With r2SCAN, we obtain for Y2Mo3Si4 (yttrium molybdenum silicide) [P21/c] a total magnetic moment per atom of 0.00 Bohr magnetons per atom.
With r2SCAN, we obtain for CoOsS4 (cobalt osmium sulfide) [P21/c] a calculated energy band gap of 0.00 eV.
With Meep, on r2SCAN with the gap of HSE06, we obtain for AgMnInTe3 (silver manganese indium telluride) [Cm] an ER of the wire-grid polarizer (WGP) at 193 nm of 23.3 dB and a TM transmittance of the wire-grid polarizer at 193 nm of 29 %.
With r2SCAN, we obtain for K2Nb3Cl9 (potassium niobium chloride) [C2/m] an effective mass of electrons of 31.79 m_0.